tetragonal NaNbO3 (P4/mbm): theory against experiment

### Lattice constant c
| source | value | notes |
|---|---|---|
| DFT-PBE | 3.982 Å | calculated |
| DFT-r2SCAN | 3.959 Å | calculated |
| DFT-PBEsol | 3.953 Å | calculated |
| DFT (LDA) | 3.93 Å | calculated |
| lab | 3.943 Å | phase II, tetragonal, 873 K |

### Lattice constant a
| source | value | notes |
|---|---|---|
| DFT-PBEsol | 5.477 Å | calculated |
| DFT-r2SCAN | 5.474 Å | calculated |
| DFT (LDA) | 5.41 Å | calculated |
| DFT-PBE | 5.536 Å | calculated |
| lab | 5.564 Å | phase II, tetragonal, 873 K |